ωB97M-V//r²SCAN+rVV10 predicts that the reaction Al(NH2)* + 2 F* → Al vacancy + AlF2(NH2)(g) at a top Al atom (originally bonded to 6 F) on α-AlF3(01-12) at its sixfold-coordinated site (1.92 nm² cell) (remark: not checked against measurements) has an E_des of the etch product of 5.90 eV.